r²SCAN+rVV10 shifted to the HSE06 gap run on C₃H₆N₈O (No. 14) finished: photon energy hν at the 1 per micron onset of direct absorption = 4.35 eV, calculated excess of the optical onset over the energy gap = 0.00 eV, photon energy hν at the 10 per micron onset of direct absorption = 4.37 eV, direct-transition absorption coefficient α(589 nm) = 0.00 per μm, ideal PCE at 0.5 μm absorber thickness (direct transitions only) = 0.0 %
DFT-r2SCAN run on B2 ThAs finished: band center ε_4p − EF of occupied As states = -2.75 eV